## α-Li3N
HSE06 with spin-orbit coupling results
valley splitting energy at the top of the valence band with the HSE06 hybrid functional: 0.000 meV

## LiTlMg2Te3 (space group P3m1)
HSE06 with spin-orbit coupling results
valley splitting energy at the top of the valence band with the HSE06 hybrid functional: 0.000 meV
Eg^dir − Eg (HSE06+SOC): 0.56 eV

## RbZn2SbTe (space group I4mm)
HSE06 with spin-orbit coupling results
valley splitting energy at the top of the valence band with the HSE06 hybrid functional: 0.000 meV

## TlGe3TeI5 (space group P2_1/m)
HSE06 with spin-orbit coupling results
valley splitting energy at the top of the valence band with the HSE06 hybrid functional: 0.000 meV